DFT results

We ran GFN1-xTB (tight binding) on GaIn2P2As in I-4m2, No. 119 (under biaxial strain of -1.5% in the (001) plane) and found that its mean atomic volume is 25 Å³/atom.
We ran r2SCAN on Ti2NbCu in Fm-3m (on the lattice of Ti2NbPd) and found that its nearest-neighbor distance averaged over all atoms is 2.749 Å and its average nearest-neighbor distance at the 8-coordinate Cu site is 2.749 Å.
When AgYS2 in P-421m, No. 113 is calculated with TASK, the electron effective mass is 0.49 m0.
We ran WC on Ga2Au2La in I4/mmm, No. 139 and found that its DOS near E_F (about ±0.2 eV) is 0.550 states/eV per atom.
We ran HISS on HgMgSe2 in Pmn21, No. 31 and found that its calculated energy band gap is 1.8 eV.
We ran PET-OMat-S (machine-learned potential) on CdAg2GeSe3Te in Cm, No. 8 (under biaxial strain of -0.8% in the (010) plane) and found that its lowest Γ-point phonon frequency excluding acoustic modes (imaginary reported as negative) is 27.87 cm⁻¹.
When WV in P21/m, No. 11 is calculated with SCAN, the mean atomic volume is 14 Å³/atom.
We ran QSGW on 4H-silicon carbide and found that its calculated minimum direct energy gap is 4.744 eV. When SiC (3C, F-43m) is measured, the smallest direct gap is 6.0 eV (298 K).